Crystal	Space group	Case	Method	Result
CuAl2-type Ta2Ni	I4/mcm	(101) surface, 5.8 Å film	r2SCAN	N(E) within ~0.2 eV of E_F 1.084 states/eV per atom
triclinic ordered Sb2Se1.5Te1.5	P-1	neutral H at an interstitial site (H_i), 30 atoms/cell	r²SCAN+D3(BJ)	largest atomic shift in the host crystal 0.287 Å